Simulation summary

With r2SCAN+D3(BJ), we obtain for SnSSe [Cm] a shortest S–X distance (X in the first shell) of 2.572 angstrom and a longest S bond length in the first coordination shell of 2.607 angstrom.
Calculations on Zn2Hg2S2TeSe [Pm] with PBE yield a shortest S–X distance (X in the first shell) of 2.345 angstrom and a longest S bond length in the first coordination shell of 2.618 angstrom.
With PBE+D3(BJ), we obtain for HfSnS3Se [Cm] a shortest S–X distance (X in the first shell) of 2.533 angstrom and a longest S bond length in the first coordination shell of 2.667 angstrom.
With PBE, we obtain for HgZnGa4S8 [C2] a shortest S–X distance (X in the first shell) of 2.313 angstrom and a longest S bond length in the first coordination shell of 2.562 angstrom.